Simulation summary

DFT (r2SCAN) predicts that Al5ZnTi4 [P4/m, no. 83] has an average partial charge on titanium by Bader partitioning of 0.86 e, an average partial charge on zinc by Bader partitioning of -0.78 e and an average partial charge on aluminum by Bader partitioning of -0.53 e. r2SCAN+U+rVV10 gives MnC4H4O4·4H2O [P-1] an average partial charge on manganese by Bader partitioning of 1.64 e, an average partial charge on hydrogen by Bader partitioning of 0.45 e, an average partial charge on carbon by Bader partitioning of 0.84 e and an average partial charge on oxygen by Bader partitioning of -1.29 e. r2SCAN+rVV10 predicts that CsLiHgCl4 [P21/m] has an average partial charge on cesium by Bader partitioning of 0.87 e, an average partial charge on lithium by Bader partitioning of 0.91 e, an average partial charge on mercury by Bader partitioning of 0.86 e and an average partial charge on chlorine by Bader partitioning of -0.66 e. DFT (r2SCAN) gives Cr8Mn3AgS16 [R3m, no. 160] an average partial charge on silver by Bader partitioning of 0.48 e, an average partial charge on manganese by Bader partitioning of 1.27 e, an average partial charge on chromium by Bader partitioning of 1.41 e and an average partial charge on sulfur by Bader partitioning of -0.97 e. r2SCAN+rVV10 predicts that C16H6O8Zn2 [C2/c, no. 15] has an average partial charge on zinc by Bader partitioning of 1.40 e, an average partial charge on hydrogen by Bader partitioning of 0.08 e, an average partial charge on carbon by Bader partitioning of 0.42 e and an average partial charge on oxygen by Bader partitioning of -1.26 e. r2SCAN+U gives Sr3TiNb2O9 [P-3m1] an average partial charge on strontium by Bader partitioning of 1.63 e, an average partial charge on titanium by Bader partitioning of 2.22 e, an average partial charge on niobium by Bader partitioning of 2.58 e and an average partial charge on oxygen by Bader partitioning of -1.36 e. DFT (r2SCAN) gives Ni2MnP [Pnma, no. 62] an average partial charge on manganese by Bader partitioning of 0.91 e, an average partial charge on nickel by Bader partitioning of -0.10 e and an average partial charge on phosphorus by Bader partitioning of -0.71 e. DFT (r2SCAN) predicts that Ga3Ir [Imm2, no. 44] has an average partial charge on iridium by Bader partitioning of -1.10 e and an average partial charge on gallium by Bader partitioning of 0.37 e. DFT (r2SCAN) gives Mg4Rh2CuAu [R-3m] an average partial charge on magnesium by Bader partitioning of 1.59 e, an average partial charge on rhodium by Bader partitioning of -1.79 e, an average partial charge on copper by Bader partitioning of -1.04 e and an average partial charge on gold by Bader partitioning of -1.73 e. DFT (r2SCAN) gives U2N2Se [P-3m1] an average partial charge on uranium by Bader partitioning of 2.16 e, an average partial charge on nitrogen by Bader partitioning of -1.58 e and an average partial charge on selenium by Bader partitioning of -1.16 e. DFT (r2SCAN) gives Y6SbP2S3 [C2/m, no. 12] an average partial charge on yttrium by Bader partitioning of 1.78 e, an average partial charge on antimony by Bader partitioning of -1.76 e, an average partial charge on phosphorus by Bader partitioning of -2.05 e and an average partial charge on sulfur by Bader partitioning of -1.61 e. r2SCAN+U predicts that AlInMnF6 [P312, no. 149] has an average partial charge on manganese by Bader partitioning of 1.65 e, an average partial charge on indium by Bader partitioning of 0.98 e, an average partial charge on aluminum by Bader partitioning of 2.63 e and an average partial charge on fluorine by Bader partitioning of -0.88 e. DFT (r2SCAN) predicts that CoCu2Ba2O2S2 [I4/mmm, no. 139] has an average partial charge on barium by Bader partitioning of 1.46 e, an average partial charge on copper by Bader partitioning of 0.45 e, an average partial charge on cobalt by Bader partitioning of 1.16 e, an average partial charge on oxygen by Bader partitioning of -1.34 e and an average partial charge on sulfur by Bader partitioning of -1.15 e. DFT (r2SCAN) predicts that ScMgPtAg [F-43m] has an average partial charge on scandium by Bader partitioning of 1.64 e, an average partial charge on magnesium by Bader partitioning of 1.58 e, an average partial charge on platinum by Bader partitioning of -2.21 e and an average partial charge on silver by Bader partitioning of -1.01 e. DFT (r2SCAN) predicts that Tc5Si3 [I4/mcm, no. 140] has an average partial charge on technetium by Bader partitioning of -0.11 e and an average partial charge on silicon by Bader partitioning of 0.18 e. DFT (r2SCAN) gives FeTa2 [P-3m1, no. 164] an average partial charge on tantalum by Bader partitioning of 0.34 e and an average partial charge on iron by Bader partitioning of -0.67 e. r2SCAN+U gives Zn2VO4 [C2/m] an average partial charge on zinc by Bader partitioning of 1.34 e, an average partial charge on vanadium by Bader partitioning of 2.22 e and an average partial charge on oxygen by Bader partitioning of -1.23 e. DFT (r2SCAN) predicts that strontium metaniobate [C2/m, no. 12] has an average partial charge on strontium by Bader partitioning of 1.69 e, an average partial charge on niobium by Bader partitioning of 2.82 e and an average partial charge on oxygen by Bader partitioning of -1.22 e. DFT (r2SCAN) gives Ni4GdAs2 [P42/mnm, no. 136] an average partial charge on gadolinium by Bader partitioning of 1.57 e, an average partial charge on nickel by Bader partitioning of -0.04 e and an average partial charge on arsenic by Bader partitioning of -0.71 e. r2SCAN+rVV10 gives Pt(NH3)2(NO2)2 [C2/m] an average partial charge on platinum by Bader partitioning of 0.80 e, an average partial charge on oxygen by Bader partitioning of -0.57 e, an average partial charge on nitrogen by Bader partitioning of -0.32 e and an average partial charge on hydrogen by Bader partitioning of 0.46 e. r2SCAN+rVV10 gives YLi2KI6 [R3, no. 146] an average partial charge on potassium by Bader partitioning of 0.82 e, an average partial charge on lithium by Bader partitioning of 0.91 e, an average partial charge on yttrium by Bader partitioning of 1.99 e and an average partial charge on iodine by Bader partitioning of -0.77 e. DFT (r2SCAN) predicts that fluorite-type samarium dihydride has an average partial charge on samarium by Bader partitioning of 1.61 e and an average partial charge on hydrogen by Bader partitioning of -0.80 e. r2SCAN+rVV10 predicts that Mg2CaI6 [C2/m, no. 12] has an average partial charge on calcium by Bader partitioning of 1.50 e, an average partial charge on magnesium by Bader partitioning of 1.68 e and an average partial charge on iodine by Bader partitioning of -0.81 e. DFT (r2SCAN) gives Zr2Be17 [R-3m] an average partial charge on zirconium by Bader partitioning of 1.38 e.